DFT (PBEsol) run on monoclinic Ca2MoO5 (C2, #5), (001) plane strained biaxially by -2.25% finished: calculated band-gap energy = 2.9 eV